First-principles data

bare GaAs(110), band of the symmetric Si-C stretch of CH3 bonded to Si (one mode per cell) at the reacting site after the step SiMe3(NMe2) → SiMe3* + NMe2*, 1.4 nm² cell by PBEsol (remark: not checked against measurements; the product may have lower forms) → absolute IR intensity A per cell (E-field perpendicular to the surface) 3.4 km/mol
HfSSe monolayer (Se-Hf-S from the bottom) on HfS2, the upper layer displaced by 1/6 of the long diagonal of the cell relative to AbC CaB stacking, ABC notation read from the bottom, anion planes capitalized, common strained lattice, AbC AbC reached at 1/3 by r2SCAN+rVV10 (remark: not checked against measurements) → total energy relative to the AbC AbC-stacked bilayer 48.22 meV per unit cell, vdW gap d_vdW (atomic plane to atomic plane) 3.427 Å, potential step (top vacuum minus bottom vacuum) 45.0 mV
rhombohedral YOF, Gd dopant on an Y site by DD-RSH-CAM (remark: the carriers may be the host's own; a further charge may be stable) → highest thermodynamically stable charge state 0.00 e
InAlP2 (P-4m2), La on Al's site, in the growth that favours it most, with chemical potentials relative to the elements of -2.87 eV for La and -0.74 eV for Al by r2SCAN with HSE06 band edges (remark: not converged with the cell's size; not checked against measurements) → defect formation energy ΔH_D,q (q = +2, E_F = E_V) 2.89 eV, defect formation energy ΔH_D,q (q = +1, E_F = E_V) 2.20 eV, defect formation energy ΔH_D,q (q = 0, E_F = E_V) 2.09 eV, E_form (E_F at midgap) 2.09 eV